Computed values

When the B20 RhSn (0 0 1) surface (d_slab = 5.1 Å) is calculated with rSCAN, the average DOS within approximately ±0.2 eV of the Fermi level is 0.505 states/eV per atom.